Calculated properties

MACE-MPA-0 (machine-learned potential) gives HfZrSe3Te [Pm] (remark: doubtful: it includes the strain energy of another functional's geometry) an E_form of -1.2 eV per atom.

DFT-PBEsol gives MnNi5Cu2 [I4/mmm] an E_form of 0.0 eV per atom.

DFT-PBEsol gives Cd3Hg5Se4Te4 [R3m] an E_form of -0.3 eV per atom.

r2SCAN+D3(BJ) predicts that C4H10N2Se4 [P21/c] has an E_form of -0.1 eV per atom.

DFT-HSE06 predicts that InGa3P2As2 [P3m1] (remark: doubtful: it includes the strain energy of another functional's geometry) has an E_form of -0.4 eV per atom.

TPSS predicts that HfTaAl [P63/mmc] has an E_form of -0.2 eV per atom.

MACE-MPA-0+D3(BJ) (machine-learned potential) predicts that CaGeP2O8 [C2/c] has an E_form of -2.6 eV per atom.

MACE-MPA-0 (machine-learned potential) predicts that MgPb4S5 [R-3m] has an E_form of -0.7 eV per atom.